r²SCAN+rVV10 predicts that polar orthorhombic (Pca21) Hf0.5Zr0.5O2 with Ba on 6.25% of the cation sites and Nb on 12.5% of the cation sites (stress-free, one quasi-random Hf13Zr13Nb4Ba2O64 cell) (remark: not checked against measurements) has a direction-averaged optical permittivity of 5.10.